{"formula": "monoclinic Ga4PAs2Sb(010)", "sg": "Cm", "case": "10.3 Å thick", "xc": "DFT (PBE)", "mean nearest-neighbor separation [Å]": 2.449, "geometric slab thickness excluding atomic radii [Å]": 9.111, "minimum interatomic distance [Å]": 2.339}
{"formula": "tetragonal BaSrRuO4(100)", "sg": "I4mm", "case": "5.8 Å thick", "xc": "PW91", "work function φ [eV]": 2.8}
{"formula": "tetragonal SnGeS4", "sg": "I-4", "xc": "DFT (PBEsol)", "hole effective mass (harmonic mean over directions) [mₑ]": 0.549}
{"formula": "W2MoSi6", "sg": "C222", "case": "(001) surface, 13.2 Å film", "xc": "DFT (PBE)", "work function φ [eV]": 4.3}